potassium rhodium selenide (KRhSe2) (space group R-3m), (11-20) face, 3.9 Å slab
functional: DFT (PBEsol)
specific surface energy: 0.6 J m-2

Zr-Pd-Sn compound ZrPdSn (space group Pnma), (0 1 0) face, 9.0 Å slab
functional: HSE12s
remark: doubtful: it includes the strain energy of another functional's geometry
specific surface energy: 1.6 J m-2

RuIr2NiAl4 (space group P4mm), (110) surface, 4.2 Å film
functional: BLYP
remark: doubtful: it includes the strain energy of another functional's geometry
specific surface energy: 1.6 J m-2

SrO2 (space group Cmcm), (100) surface, 5.2 Å film
functional: hybrid DFT (HSE06)
specific surface energy: 0.4 J m-2

lanthanum nickel silicide (La3Ni4Si2) (space group C2/m), (0 1 0) face, 6.0 Å slab
functional: HSE12
remark: doubtful: it includes the strain energy of another functional's geometry
specific surface energy: 1.4 J m-2

SrPdNiGa5 (space group Imm2), (010) surface, 14.2 Å film
functional: DFT (PBEsol)
specific surface energy: 1.2 J m-2

Y-Rh-Au compound Y4Rh2Au (space group R-3m), (10-11) face, 8.2 Å slab
functional: r2SCAN+SOC
remark: doubtful: it includes the strain energy of another functional's geometry
specific surface energy: 1.1 J m-2

CaRhGa3 (space group I4mm), (100) surface, 8.4 Å film
functional: optB88-vdW
remark: doubtful: it includes the strain energy of another functional's geometry
specific surface energy: 1.0 J m-2

(0 1 0) GeS2 surface (space group Fdd2), 9.4 Å slab
functional: hybrid DFT (HSE06)
specific surface energy: 0.3 J m-2

Mg-Ti-Ni compound Mg3TiNi4 (space group P4/mmm), (1 1 0) face, 8.4 Å slab
functional: HISS
remark: doubtful: it includes the strain energy of another functional's geometry
specific surface energy: 1.5 J m-2

Mo-Rh-Ni compound Mo2RhNi (space group Pmmm), (1 1 0) face, 6.6 Å slab
functional: hybrid DFT (HSE06)
remark: doubtful: it includes the strain energy of another functional's geometry
specific surface energy: 2.7 J m-2

(1 0 0) YRh2B2C surface (space group I4/mmm), 7.5 Å slab
functional: DFT (r2SCAN)
specific surface energy: 2.0 J m-2

rubidium thallium oxide (RbTlO) (space group C2/m), (0 1 0) face, 11.0 Å slab
functional: DFT (PBEsol)
specific surface energy: 0.3 J m-2

(1 0 0) Sc4AsTe3 surface (space group I4/mmm), 14.2 Å slab
functional: r2SCAN+SOC
remark: doubtful: it includes the strain energy of another functional's geometry
specific surface energy: 0.4 J m-2

Ta-W-Mo compound TaWMo4 (space group Cmmm), (1 0 0) face, 6.7 Å slab
functional: PET-OMat-S (machine-learned potential)
specific surface energy: 2.9 J m-2

Nb-W-Mo compound Nb3W2Mo (space group P4mm), (1 1 0) face, 9.0 Å slab
functional: DFT (r2SCAN)
specific surface energy: 2.8 J m-2

indium chromium oxide (InCrO3) (space group Pnma), (1 0 0) face, 10.7 Å slab
functional: DFT (r2SCAN)
remark: not the ground state
specific surface energy: 1.7 J m-2

(1 0 0) GaAl3BAs5 surface (space group Imm2), 7.7 Å slab
functional: DFT (PBEsol)
specific surface energy: 0.7 J m-2

barium scandium silicide (BaScSi) (space group P4/nmm), (1 0 1) face, 8.0 Å slab
functional: hybrid DFT (HSE06)
remark: doubtful: it includes the strain energy of another functional's geometry
specific surface energy: 0.9 J m-2

Ba-Rh-Ir-Sn compound BaRhIrSn2 (space group I-4m2), (1 0 0) face, 4.4 Å slab
functional: hybrid DFT (HSE06)
remark: doubtful: it includes the strain energy of another functional's geometry
specific surface energy: 1.0 J m-2

WIr2Ga (space group P4/mmm), (110) surface, 10.0 Å film
functional: hybrid DFT (HSE06)
remark: doubtful: it includes the strain energy of another functional's geometry
specific surface energy: 2.9 J m-2

Mg-Sc-Hf compound MgSc2Hf (space group R-3m), (10-10) face, 9.2 Å slab
functional: DFT (PBEsol)
specific surface energy: 1.4 J m-2

(11-20) hcp Au surface (space group P63/mmc), 4.3 Å slab
functional: DFT (PBEsol)
remark: doubtful
specific surface energy: 1.2 J m-2
experiment: Au (fcc, Fm-3m): mean surface energy = 1.4 J/m² (solid surface tension)

(1 1 0) A15 W surface, 8.0 Å slab
functional: EAM (force field)
specific surface energy: 2.0 J m-2
experiment: W (Im-3m): mean surface energy = 2.8 J/m² (solid-vapor surface)